First-principles data

Formula	System	Method	Remark	Result
surface reaction CH3C(CH2)CH3_ads → CH3C(CH)CH3_ads + H_ads on RuAl(110), Al/Ru termination	-	optB88-vdW//rev-vdW-DF2	the same calculation in rev-vdW-DF2 missed its lab check	forward barrier Ea,fwd, referenced to the adsorbed reactant 0.35 eV; transition-state energy relative to the gas-phase reactant -0.85 eV
MoP(PF3)3_ads → MoP(PF3)2_ads + PF3_ads on Mo2N(001) (β phase, Mo/N surface termination)	-	rev-vdW-DF2	this method missed its lab check; the program warned about an electronic state; only an estimate, as no saddle converged; the top lies below the separated reactants or products	forward barrier Ea,fwd, referenced to the adsorbed reactant 0.15 eV
reaction Rh(cod)(Cp)* → Rh(Cp)* + cod* on Rh(111) precovered with 7.6 CO per nm²	1.57 nm² cell, cod: 1,5-cyclooctadiene	r2SCAN+rVV10//rev-vdW-DF2	the same calculation in rev-vdW-DF2 missed its lab check on clean surfaces' barriers; the barrier may be too high, as the path starts above the reactants' lowest state; DFT didn't follow the whole path; the slab's lower magnetic state isn't used	forward barrier Ea,fwd, referenced to the adsorbed reactant 2.29 eV
surface reaction BH2N(C(CH3)(NCH3))(CH3)(ads) → BHN(C(CH3)(NCH3))(CH3)(ads) + H(ads) on Ru(10-11)	-	optB88-vdW//rev-vdW-DF2	the same calculation in rev-vdW-DF2 missed its lab check; a lower, chelated state may have been missed	forward barrier Ea,fwd, referenced to the adsorbed reactant 0.21 eV
the reaction Ir(C2H4)2(acac)* → Ir(C2H4)2* + acac* on Ir(111) precovered with 7.4 O per nm²	1.61 nm² cell, acac: acetylacetonate	optB88-vdW//rev-vdW-DF2	the same calculation in rev-vdW-DF2 missed its lab check on clean surfaces' barriers	forward barrier Ea,fwd, referenced to the adsorbed reactant 0.96 eV; transition-state energy relative to the gas-phase reactant -0.70 eV; transition-state energy relative to that on the clean surface, both referenced to the gas phase 1.32 eV
reaction MoCp(CO)2(NO)* → Mo(cyclo[CCHCHCHCH])(CO)2(NO)* + H* on Mo(110) precovered with 9.1 NH per nm²	A = 1.75 nm²	optB88-vdW//rev-vdW-DF2	the same calculation in rev-vdW-DF2 missed its lab check on clean surfaces' barriers; the layer has a lower arrangement that the search missed; the barrier may be too high, as the path starts above the reactants' lowest state	forward barrier Ea,fwd, referenced to the adsorbed reactant 2.20 eV; transition-state energy relative to the gas-phase reactant -2.80 eV; transition-state energy relative to that on the clean surface, both referenced to the gas phase 1.12 eV
reaction Ni(iPr-amd)2* → Ni(CH3CH(CH3)NC(CH2)NCH(CH3)CH3)(iPr-amd)* + H* on Ni/Si-terminated NiSi(111) precovered with 0.6 iPr-amd per nm²	1.54 nm² cell, iPr-amd: N,N'-diisopropylacetamidinate	rev-vdW-DF2	this method missed its lab check on clean surfaces' barriers; the surface itself rearranges	forward barrier Ea,fwd, referenced to the adsorbed reactant 1.61 eV
reaction ZrCpCl3* → ZrCl3* + (Cp)* on Al-terminated D023-ZrAl3(110)	-	rev-vdW-DF2	this method missed its lab check; DFT didn't follow the whole path	forward barrier Ea,fwd, referenced to the adsorbed reactant 1.29 eV; transition-state energy relative to the gas-phase reactant -0.34 eV
CoSi2(110), Co/Si-terminated: cyclo[C(CH2CH3)CH2CH2CH2CH]* → cyclo[C(CH2CH3)CH2CH2CHCH]* + H*	-	r2SCAN+rVV10//rev-vdW-DF2	the same calculation in rev-vdW-DF2 missed its lab check	forward barrier Ea,fwd, referenced to the adsorbed reactant 0.71 eV; transition-state energy relative to the gas-phase reactant -0.65 eV
the reaction Si3H8* → SiH3SiHSiH3* + H* on Si-terminated PtSi(011) (axes b < a < c) precovered with 5.1 F per nm²	1.58 nm² cell	rev-vdW-DF2	this method missed its lab check on clean surfaces' barriers; it may split as it lands	forward barrier Ea,fwd, referenced to the adsorbed reactant 0.36 eV
the reaction SiI3N(CH3)2* → SiI2N(CH3)2* + I* on Si-terminated ZrSi2(021) (axes c < a < b)	-	optB88-vdW//rev-vdW-DF2	the same calculation in rev-vdW-DF2 missed its lab check	forward barrier Ea,fwd, referenced to the adsorbed reactant 0.00 eV; transition-state energy relative to the gas-phase reactant -1.14 eV
Ta(CH3)3Cl2* → Ta(CH3)3Cl* + Cl* on H-precovered, Al-terminated Al3Ta(110) (17.2 H/nm²)	A = 1.4 nm²	RPBE//rev-vdW-DF2	the surface itself rearranges; the layer rearranges into a higher form than its reference, and a lower one may exist; the barrier may be too high, as the path starts above the reactants' lowest state; the search may have missed a lower arrangement of the layer; may include a further rebuilding of the surface; the reactant is unbound in this method, so this means little	forward barrier Ea,fwd, referenced to the adsorbed reactant 0.93 eV
elementary step Co(CO)3(NO)* → Co(CO)3* + NO* on CoAl(110) (Al/Co termination) precovered with 3.3 C2H5 per nm²	A = 0.91 nm²	rev-vdW-DF2	this method missed its lab check on clean surfaces' barriers; the barrier may be too high, as the path starts above the reactants' lowest state; the program warned about an electronic state	forward barrier Ea,fwd, referenced to the adsorbed reactant 0.80 eV; transition-state energy relative to the gas-phase reactant -2.28 eV
the reaction Ti(CH3)Cp2* → Ti(CH3)(Cp)* + (Cp)* on Si-terminated TiSi(210) (axes b < c < a)	-	optB88-vdW//rev-vdW-DF2	the same calculation in rev-vdW-DF2 missed its lab check; the barrier may be too low, as DFT didn't follow the whole path	forward barrier Ea,fwd, referenced to the adsorbed reactant 0.29 eV
reaction Al(iPr-amd)(CH3)* → Al(iPr-amd)* + CH3* on Al-terminated Ni2Al3(10-11)	iPr-amd: N,N'-diisopropylacetamidinate	rev-vdW-DF2	this method missed its lab check; a much lower path may exist	forward barrier Ea,fwd, referenced to the adsorbed reactant 1.16 eV
the reaction ScBr2* → ScBr* + Br* on Sc/Si-terminated ScSi(010) (axes c < a < b)	-	rev-vdW-DF2	this method missed its lab check	forward barrier Ea,fwd, referenced to the adsorbed reactant 1.13 eV